First-principles data

Within DFT-PBEsol, Sc2TiAl (space group Fm-3m, cubic) is found to have a volume per atom of 20 A^3/atom.